{"formula": "trigonal Cu2FeF9", "sg": "P-3m1", "xc": "r2SCAN+U", "field gradient Vzz (Cu) [×10²¹ V/m²]": 0.013, "field gradient's asymmetry (Cu)": 0.00, "quadrupole coupling size (Cu) [MHz]": 0.070, "highest NQR line (Cu) [MHz]": 0.035, "field gradient Vzz (Fe) [×10²¹ V/m²]": -0.098, "field gradient's asymmetry (Fe)": 0.00}
{"formula": "monoclinic KY(CO3)2", "sg": "C2/c", "xc": "DFT (r2SCAN)", "field gradient Vzz (C) [×10²¹ V/m²]": 2.90, "field gradient's asymmetry (C)": 0.24}